First-principles data

Crystal	Symmetry	Functional	Result
MgTi2	I4/mmm	DFT (r2SCAN)	mean Bader charge (Mg) 1.16 e
Co1 F1 Li2 O4 P1	Pnma, orthorhombic	r²SCAN+U	mean Bader charge (Li) 0.92 e; mean Bader charge (Co) 1.46 e; mean Bader charge (P) 3.87 e; mean Bader charge (O) -1.58 e; mean Bader charge (F) -0.85 e
lithium lead oxide (Li$_{2}$PbO$_{2}$)	P$\bar{1}$, triclinic	DFT (r2SCAN)	mean Bader charge (Li) 0.89 e; mean Bader charge (Pb) 1.10 e; mean Bader charge (O) -1.44 e
C$_{15}$H$_{10}$Br$_{2}$ClHgN$_{3}$O	P$\bar{1}$, triclinic	r²SCAN+rVV10	mean Bader charge (Hg) 0.75 e; mean Bader charge (C) 0.28 e; mean Bader charge (O) -1.22 e; mean Bader charge (N) -1.31 e; mean Bader charge (H) 0.13 e; mean Bader charge (Br) -0.40 e